{"compound": "PbGe3STe3", "space_group": "Cm", "method": "PBEsol", "highest zone-centre vibration of the computed cell [cm⁻¹]": 188.3}
{"compound": "Sn5GeSi5C", "space_group": "Cm", "method": "PBEsol", "computed band gap [eV]": 0.0}
{"compound": "LiCe2O3H", "space_group": "Immm", "system": "(100) facet, 5.2 Å film", "method": "PBEsol", "density of states within about 0.2 eV of the Fermi level [states/eV per atom]": 1.456, "spin polarisation near the Fermi level [%]": 85.63, "largest spin moment on one atom [μB]": 0.743}
{"compound": "ZrS", "space_group": "P4/nmm", "system": "oxygen dopant on a sulfur site (OS), 1 in 16", "method": "HSE06", "remark": "doubtful: it includes the strain energy of another functional's geometry", "substitution energy [eV]": -0.6}
{"compound": "Ga2GeTe", "space_group": "I-42d", "method": "r2SCAN", "lattice constant a [Å]": 5.963, "lattice constant c [Å]": 11.94, "density [g/cm³]": 5.315, "mean distance to the nearest neighbour [Å]": 2.516, "mean distance from Ge to its 4 nearest neighbours [Å]": 2.439}
{"compound": "TiAu2", "space_group": "I4/mmm", "system": "lutetium dopant on a gold site (LuAu), 1 in 18", "method": "MACE-MPA-0 (machine-learned potential)", "substitution energy [eV]": 0.9}
{"compound": "L12 YbTl3", "system": "(111) facet, 5.4 Å film", "method": "PBEsol", "remark": "4f levels left out", "computed band gap [eV]": 0.0}
{"compound": "CaMgPt2Al", "space_group": "I-4m2", "method": "rev-vdW-DF2", "remark": "doubtful: it includes the strain energy of another functional's geometry", "formation energy [eV per atom]": -0.9}
{"compound": "Ta2Rh3", "space_group": "Fdd2", "system": "(100) surface, 9.4 Å film", "method": "r2SCAN", "computed band gap [eV]": 0.0}
{"compound": "Fe2AlSi", "space_group": "P4/mmm", "system": "(110) facet, 3.9 Å film", "method": "r2SCAN", "work function [eV]": 4.4}
{"compound": "Al6As5Sb", "space_group": "P-4m2", "method": "HSE06", "computed widest gap near the Fermi level [eV]": 1.725, "computed gap between filled and empty levels [eV]": 1.725}
{"compound": "Ca2SnS4", "space_group": "Pbam", "system": "neutral tin vacancy (VSn), 28-atom cell", "method": "PBEsol", "remark": "doubtful: the moment doesn't fit the electron count, so bands are partly filled on this k-mesh", "net spin moment of the cell [μB]": 1.394, "largest spin moment on one atom [μB]": 0.274}
{"compound": "InGa6P2N2Sb3", "space_group": "Cm", "method": "PBEsol", "formation energy [eV per atom]": -0.1}
{"compound": "Fe3SnGe", "space_group": "R-3m", "system": "(10-11) facet, 8.5 Å film", "method": "r2SCAN", "remark": "doubtful", "surface energy [J/m²]": 1.2}
{"compound": "LaRhPdIn2", "space_group": "P4/nmm", "system": "(100) facet, 9.1 Å film", "method": "r²SCAN+rVV10", "work function [eV]": 3.9}
{"compound": "MgCdS2", "space_group": "Pmmn", "system": "arsenic dopant on a sulfur site (AsS) (next to 4 Cd and 2 Mg), 1 in 16", "method": "r2SCAN", "computed widest gap near the Fermi level [eV]": 1.258, "computed gap between filled and empty levels [eV]": 0.000}
{"compound": "Cu3AgCd2Ge2Se4Te4", "space_group": "P1", "method": "PBEsol", "remark": "doubtful: the gap is so narrow that the bands may be crossed or inverted", "computed band gap [eV]": 0.0}
{"compound": "KLaGeS4", "space_group": "P21", "system": "neutral Ge vacancy, 28-atom cell, from the pure elements", "method": "HSE06", "formation energy [eV]": 3.7}
{"compound": "Hg3Se2Te", "space_group": "Pmm2", "system": "neutral selenium vacancy (VSe) (site 1 of 3), 24-atom cell, from the pure elements", "method": "r²SCAN+SOC", "formation energy [eV]": 1.8}
{"compound": "W3SnS4Se4", "space_group": "Pm", "system": "chlorine dopant on a sulfur site (ClS) (site 1 of 4), 1 in 8", "method": "r²SCAN+D3(BJ)", "substitution energy [eV]": 1.0}
{"compound": "V4Cr3Ga", "space_group": "P4/mmm", "system": "neutral chromium vacancy (Vac(Cr)) (site 1 of 3), 32-atom cell", "method": "TM", "density of states within about 0.4 eV of the Fermi level [states/eV per atom]": 0.889}
{"compound": "AlB3N4", "space_group": "R3m", "method": "PBEsol", "computed band gap [eV]": 2.7}
{"compound": "MgHgGePbP4", "space_group": "I-4", "method": "PBEsol", "elastic Debye temperature [K]": 260.8}
{"compound": "Zr3Nb2MoN6", "space_group": "P-6m2", "system": "W substituting for Nb, 1 in 8", "method": "PBEsol", "density of states within about 0.4 eV of the Fermi level [states/eV per atom]": 0.430}
{"compound": "NbPt6Ni2", "space_group": "C2/m", "system": "(100) facet, 16.5 Å film", "method": "HSE06", "remark": "doubtful: it includes the strain energy of another functional's geometry", "surface energy [J/m²]": 1.9}
{"compound": "Pt5Se9Te", "space_group": "P3m1", "system": "neutral Se vacancy (site 3 of 9), 45-atom cell, from the pure elements", "method": "OFR2", "remark": "doubtful: it includes the strain energy of another functional's geometry", "formation energy [eV]": 1.5}
{"compound": "SrCa2N2", "space_group": "P-3m1", "system": "(11-20) surface, 5.9 Å film", "method": "PBEsol", "computed band gap [eV]": 0.5}
{"compound": "NbMoS2Se2", "space_group": "P3m1", "system": "antimony dopant on a selenium site (SbSe) (next to 3 Nb), 1 in 8", "method": "MACE-MPA-0 (machine-learned potential)", "remark": "doubtful: it includes the strain energy of another functional's geometry", "substitution energy [eV]": 1.4}
{"compound": "ScNbO4", "space_group": "C2/c", "system": "(010) facet, 10.5 Å film", "method": "r2SCAN", "remark": "doubtful: the cells may differ in a second way, such as a distortion that only some of them made, so their differences needn't come from the stated change", "ionization potential [eV]": 7.0}
{"compound": "RaPbTeO6", "space_group": "P312", "method": "HSE06", "volume [Å³ per atom]": 17}
{"compound": "InSn2Sb", "space_group": "I-42d", "system": "(110) facet, 7.0 Å film", "method": "mBEEF", "remark": "doubtful: the k-mesh, or the interpolation on it, may be too coarse", "work function [eV]": 4.5}
{"compound": "Ti3MoCo2Si2Ge", "space_group": "Pm", "method": "BEEF-vdW", "density of states within about 0.4 eV of the Fermi level [states/eV per atom]": 0.620}